Crystal	Symmetry	Method	Elastic modulus C44 [GPa]	ν_VRH	Polycrystalline longitudinal elastic wave velocity vl [km/s]	Polycrystalline shear wave velocity [km/s]	Debye temperature ΘD from the average sound velocity [K]
CoPdCu4Zn6	#139	PET-OMat-S (machine-learned potential)	82.27	0.373	4.356	1.959	279.0
HfTaSi	#189	PET-OMat-S (machine-learned potential)	101.8	0.293	4.793	2.592	330.6